{"formula": "amorphous InGaZnO4 with a low mass density of 4.75 g cm⁻³", "case": "In atom (with a share of the trapped electrons; neighbours O at 2.13, 2.14, 2.18 and 2.19 Å; nearest metal Ga at 2.66 Å; 2.27 Å from the defect) at an O vacancy holding one H (charge -1; as H on metal; the missing O was bonded to 1 In and 2 Ga; nearest metals Ga at 1.6 Å, Ga at 1.8 Å, In at 2.3 Å, Zn at 3.2 Å and Zn at 3.2 Å)", "xc": "r2SCAN meta-GGA", "remark": "not checked against measurements; a learned potential made the glass; metals trap two of the electrons, and in HSE06 such forms are almost never as stable as charge +1; without the cell's charged background, about 0.2 eV higher per unit of positive charge; with the core hole its sign may differ", "In 1s binding energy shift in the initial-state approximation, relative to the In mean in the pristine film [eV]": 0.20, "initial-state indium 1s core-electron binding energy minus that of the same atom without the defect [eV]": -0.05}